First-principles data

* amorphous In-Ga oxide (In:Ga = 1:2), O atom (of a hydroxyl; neighbours Ga at 1.85 Å (which has 4 O), In at 2.20 Å (6 O); H at 1.003 Å; 1.0 Å from the defect) at interstitial H (charge +1; as a hydroxyl; nearest metals Ga at 2.4 Å, Ga at 2.5 Å, In at 2.6 Å, Ga at 2.9 Å and In at 3.3 Å): r2SCAN ΔSCF (remark: a learned potential made the glass; includes a lasting rearrangement of the glass; without the cell's charged background, about 0.2 eV higher per unit of positive charge) core-electron binding energy shift ΔCEBE of O 1s from the O mean in the defect-free film 0.66 eV
* a-InGaZnO (In:Ga:Zn = 5:1:3), O atom (neighbours Zn at 1.91 Å (which has 4 O), Zn at 1.93 Å (4 O), In at 2.12 Å (4 O); 2.85 Å from the defect) at an O vacancy holding two H (charge 0; as two H on metals; the missing O was bonded to 2 In, 1 Ga and 1 Zn; nearest metals Zn at 2.1 Å, Ga at 2.1 Å, In at 2.2 Å, In at 2.3 Å and In at 3.4 Å): HSE06 ΔSCF on r2SCAN geometries (remark: not checked against measurements; a learned potential made the glass) core-electron binding energy shift ΔCEBE of O 1s from the O mean in the defect-free film -0.82 eV
* amorphous In-Ga-Zn oxide (In:Ga:Zn = 1:1:2), O atom (neighbours Ga at 1.85 Å (which has 4 O), Zn at 1.99 Å (3 O), Zn at 2.07 Å (3 O), Zn at 2.10 Å (4 O); 2.45 Å from the defect) at an O vacancy (charge 0; the missing O was bonded to 1 Ga and 3 Zn; nearest metals Ga at 1.4 Å, Zn at 1.7 Å, Zn at 1.7 Å, Zn at 2.3 Å and Zn at 3.3 Å): r2SCAN ΔSCF (remark: not checked against measurements; a learned potential made the glass) core-electron binding energy shift ΔCEBE of O 1s from the O mean in the defect-free film 0.16 eV
* a-InGaZnO (In:Ga:Zn = 1:3:6), O atom (neighbours Zn at 1.90 Å (which has 4 O), Zn at 1.93 Å (4 O), Zn at 2.06 Å (4 O), Ga at 2.06 Å (5 O); 3.17 Å from the defect) at interstitial H (charge -1; as H on metal; nearest metals Zn at 1.7 Å, Zn at 1.9 Å, Zn at 2.0 Å, Zn at 3.1 Å and Zn at 3.4 Å): r2SCAN ΔSCF (remark: not checked against measurements; a learned potential made the glass; usually not the lowest form at this charge; includes a lasting rearrangement of the glass; without the cell's charged background, about 0.2 eV higher per unit of positive charge) core-electron binding energy shift ΔCEBE of O 1s from the O mean in the defect-free film -0.24 eV
* amorphous Si2N2O with 1.7 NH2, 3.4 OH and 3.4 NH per nm², O atom (bonded to H and C; donating an H bond to O) of intact adsorbed hexafluoroacetylacetone (enol), coverage 0.85 per nm²: r2SCAN ΔSCF on r2SCAN+rVV10 geometries (remark: not checked against measurements; one small patch, and a learned potential made the glass; the surface is metastable, as it has a lower form; at best metastable, as a reacted form is lower) O 1s CLS relative to the O bonded to H and C in gas-phase hexafluoroacetylacetone (Hhfac) -2.64 eV, initial-state part of the O 1s shift (relative to O bonded to H and C in gaseous Hhfac) -1.73 eV, final-state (screening) part of the O 1s shift (relative to O bonded to H and C in gaseous Hhfac) -0.91 eV
* unfunctionalized (10-10) face of ZnO in the wurtzite structure, O atom (bonded to Mo) of intact adsorbed MoO2Cl2, coverage 0.75 per nm²: PBEsol ΔSCF on r2SCAN+rVV10 geometries (remark: not checked against measurements; partly dissociated, with a bond stretched by over 18%; at best metastable, as a reacted form is lower; less sure, as electrons probably drifted into a level that the hole pulls down) O 1s core-level shift (CLS) from the line of O bound to Mo in gas-phase MoO2Cl2 -1.97 eV
* bare Cu(100) slab, O atom (bonded to N) of intact adsorbed NO, coverage 0.99 per nm²: PBEsol ΔSCF on r2SCAN+rVV10 geometries (remark: not checked against measurements) XPS chemical shift of O 1s vs. O bonded to 2 H in H2O(g) (adsorbate-free surface work function added) -4.97 eV
* amorphous-phase InGaZnO4, hydroxyl's O at interstitial H (charge -1; with two electrons trapped on metals): LAK ΔSCF on r2SCAN geometries (remark: a learned potential made the glass; without the cell's charged background, about 0.2 eV higher per unit of positive charge; some sites may ionize in a larger cell; some sites aren't minima in HSE06; most sites include a lasting rearrangement of the glass; most sites are probably less stable than at charge +1) mean O 1s core-level binding-energy shift over 64 sites (relative to the O mean in the defect-free film) 1.21 eV, shift in O 1s core-electron binding energy (ΔCEBE) from the O average of the film without defects, minimum of 64 sites 0.07 eV, O 1s core-level binding energy shift relative to the O average in the defect-free film (maximum over 64 sites) 2.33 eV, O 1s ⟨ΔEb⟩ over the 5 sites with bonds to 2 Ga (zero at the mean O binding energy of the film without defects) 1.57 eV
* α-cristobalite SiO2 (101) with silanol number αOH = 4.9 nm⁻² (single silanols), O atom (in a molecule with no bond to the surface; bonded to C and Si; accepting an H bond from O; one of 2 alike) of intact adsorbed SiHMe(OEt)2, coverage 0.61 per nm²: HSE06 ΔSCF on r2SCAN+rVV10 geometries (remark: not checked against measurements) core-level O 1s binding-energy shift (relative to O bonded to C and Si in gaseous SiHMe(OEt)2) 0.57 eV
* amorphous gallium zinc oxide with an atomic Ga:Zn ratio of 1:1, O atom (neighbours Ga at 1.80 Å (which has 4 O), Ga at 1.84 Å (4 O), Zn at 2.30 Å (3 O); 3.47 Å from the defect) at an O vacancy holding one H (charge -1; as H on metal; the missing O was bonded to 1 Ga and 3 Zn; nearest metals Zn at 1.7 Å, Ga at 1.7 Å, Zn at 1.8 Å, Zn at 2.1 Å and Zn at 3.7 Å): LAK ΔSCF on r2SCAN geometries (remark: not checked against measurements; a learned potential made the glass; it may ionize in a larger cell; metals trap two of the electrons; without the cell's charged background, about 0.2 eV higher per unit of positive charge) core-electron binding energy shift ΔCEBE of O 1s from the O mean in the defect-free film -0.38 eV
* amorphous indium gallium oxide with an atomic In:Ga ratio of 1:1, O atom (neighbours Ga at 1.85 Å (which has 4 O), In at 2.15 Å (5 O), In at 2.22 Å (6 O), In at 2.23 Å (5 O); 1.47 Å from the defect) at an O vacancy (charge +2; the missing O was bonded to 3 In and 1 Ga; nearest metals In at 2.0 Å, In at 2.1 Å, Ga at 2.3 Å, In at 2.5 Å and Ga at 3.3 Å): r2SCAN ΔSCF (remark: not checked against measurements; a learned potential made the glass; without the cell's charged background, about 0.2 eV higher per unit of positive charge) core-electron binding energy shift ΔCEBE of O 1s from the O mean in the defect-free film 0.54 eV
* Si(110), with one H on each top Si atom, O atom (in HO4Ru; bonded to Ru, and to Si of the surface; O-Ru 2.05 Å, O-surface Si 1.61 Å; one of 2 alike) of reacted RuO4 (split into HO3Ru (with H from the slab, on Si) and O (on Si)), coverage 0.80 per nm²: HSE06 ΔSCF on r2SCAN+rVV10 geometries (remark: not checked against measurements; other products may be lower) O 1s core-level shift (CLS) from the line of O bound to Ru in gas-phase RuO4 -5.50 eV
* alpha-SnO (space group P4/nmm), Y on Sn's site next to interstitial H, charge 0, atom: O with 3 Sn at 2.20 to 2.25 Å and 1 Y at 2.22 Å, 2.2 Å from the defect: HSE06 ΔSCF on r2SCAN geometries (remark: such values missed their lab check) ΔBE(O 1s) vs. defect-free bulk 0.05 eV
* amorphous Ga-Zn oxide (Ga:Zn = 5:1), O atom (neighbours Ga at 1.92 Å (which has 5 O), Ga at 1.96 Å (5 O), Zn at 1.96 Å (4 O), Zn at 2.18 Å (4 O); 2.53 Å from the defect) at interstitial H (charge -1; as H on metal; nearest metals Zn at 1.7 Å, Ga at 1.7 Å, Zn at 2.8 Å, Ga at 3.1 Å and Ga at 3.1 Å): r2SCAN ΔSCF (remark: not checked against measurements; a learned potential made the glass; usually not the lowest form at this charge; without the cell's charged background, about 0.2 eV higher per unit of positive charge) core-electron binding energy shift ΔCEBE of O 1s from the O mean in the defect-free film -0.86 eV
* SiO2 on Si(001) under 1.5% biaxial compression, O atom (bonded to 1 Si at 1.53 Å; 0.0 Å from the defect's centre; 5.4 Å into the amorphous SiO2 from the interface) at an O dangling bond (backed by one Si) (charge -1; 5.4 Å into the amorphous SiO2 from the interface) in a stack: HSE06 ΔSCF (remark: atoms' shifts narrowly missed their lab check; one small model of the interface) O 1s binding energy shift with respect to the same atom without the defect -5.33 eV
* hydroxylated anatase TiO2(001), with 4.7 terminal OH per nm², O atom (bonded to H and P; donating an H bond to O; O-P 1.57 Å) of intact adsorbed BuPO3H2, coverage 0.78 per nm²: PBEsol ΔSCF on r2SCAN+rVV10 geometries (remark: not checked against measurements; the real surface's full reconstruction is left out) core-level O 1s binding-energy shift (relative to O bonded to H and P in gaseous BuPO3H2) -1.04 eV
* amorphous-phase Ga2O3, O atom (of a hydroxyl; neighbours Ga at 1.88 Å (which has 4 O), Ga at 1.94 Å (5 O); H at 0.976 Å; 0.98 Å from the defect) at interstitial H (charge +1; as a hydroxyl; nearest metals Ga at 2.4 Å, Ga at 2.5 Å, Ga at 3.0 Å, Ga at 3.1 Å and Ga at 3.2 Å): LAK ΔSCF on r2SCAN geometries (remark: a learned potential made the glass; without the cell's charged background, about 0.2 eV higher per unit of positive charge) core-electron binding energy shift ΔCEBE of O 1s from the O mean in the defect-free film 2.08 eV
* monoclinic HfO2 (space group P21/c), Ba on Hf's site next to interstitial F, charge -1, on the O site with 3 Hf at 2.04 to 2.14 Å, atom: O with 1 O at 1.49 Å, 3 Hf at 2.11 to 2.84 Å and 1 Ba at 2.70 Å, part of the defect: HSE06 ΔSCF on r2SCAN geometries (remark: such values missed their lab check) O 1s core-level binding energy shift relative to the average over O sites in the perfect crystal 1.97 eV
* amorphous indium gallium oxide with an atomic In:Ga ratio of 1:5, O atom (of a hydroxyl; neighbours Ga at 1.91 Å (which has 4 O), Ga at 2.03 Å (5 O); H at 1.005 Å; 1.0 Å from the defect) at interstitial H (charge -1; as a hydroxyl; nearest metals Ga at 2.5 Å, Ga at 2.5 Å, Ga at 2.6 Å, Ga at 2.6 Å and Ga at 2.9 Å): HSE06 ΔSCF on r2SCAN geometries (remark: a learned potential made the glass; metals trap two of the electrons, and in HSE06 such forms are almost never as stable as charge +1; includes a lasting rearrangement of the glass; without the cell's charged background, about 0.2 eV higher per unit of positive charge) core-electron binding energy shift ΔCEBE of O 1s from the O mean in the defect-free film 1.20 eV
* orthorhombic Hf0.5Zr0.5O2 between TiN(111) electrodes with 5.6 more O per nm², O atom (bonded to 1 Hf at 2.07 Å and 3 Ti at 2.09 to 2.34 Å; 2.9 Å from the defect's centre; 1.3 Å outside the electrode's outer plane that the polarization points towards) at Cl on N's site (0.9 Å into the electrode from the electrode's outer plane that the polarization points towards) in a stack: LAK ΔSCF on r2SCAN geometries (remark: atoms' shifts narrowly missed their lab check; one small model of the interface; the oxide has a head-to-head domain wall; the shift's zero is unsure by a few tenths of an eV) O 1s CLS referenced to the mean line 3 to 5.5 Å from the electrode in the orthorhombic Hf0.5Zr0.5O2 without the defect -0.36 eV
* cubic Y2O3 (space group Ia-3), Ge on Y's site next to Ge on Y's site, charge +2, on the Y site with 6 O at 2.25 to 2.33 Å, atom: O with 1 Ge at 1.79 Å and 2 Y at 2.40 to 2.42 Å, 1.8 Å from the defect: PBEsol ΔSCF on r2SCAN geometries (remark: such values missed their lab check) ΔBE(O 1s) vs. defect-free bulk 1.04 eV
* hexagonal La2O3 (space group #164), zirconium–vacancy complex (Zr_La–V_La), charge -2, atom: O with 3 La at 2.29 to 2.33 Å, 2.5 Å from the defect: PBEsol ΔSCF on r2SCAN geometries (remark: such values missed their lab check) O 1s binding energy shift with respect to the corresponding site in the pristine bulk -0.60 eV, O 1s core-level binding energy shift relative to the average over O sites in the perfect crystal -0.47 eV
* bare Pd(111) slab, O atom (bonded to C, and to Pd of the surface) of intact adsorbed acetic acid, coverage 0.95 per nm²: RPBE ΔSCF on r2SCAN+rVV10 geometries (remark: not checked against measurements) BE(O 1s) + Φ(adsorbate-free surface) − BE(O 1s, O bonded to C in AcOH gas) -1.29 eV
* amorphous In-Ga-Zn oxide (In:Ga:Zn = 2:1:3), O atom (neighbours In at 2.06 Å (which has 6 O), In at 2.09 Å (6 O), In at 2.16 Å (6 O); 3.84 Å from the defect) at an O vacancy holding one H (charge -1; as H on metal; the missing O was bonded to 1 In and 3 Zn; nearest metals In at 1.6 Å, Zn at 2.0 Å, Zn at 2.0 Å, Zn at 2.2 Å and Zn at 3.1 Å): LAK ΔSCF on r2SCAN geometries (remark: not checked against measurements; a learned potential made the glass; it may ionize in a larger cell; metals trap two of the electrons, and in HSE06 such forms are almost never as stable as charge +1; without the cell's charged background, about 0.2 eV higher per unit of positive charge) core-electron binding energy shift ΔCEBE of O 1s from the O mean in the defect-free film -0.96 eV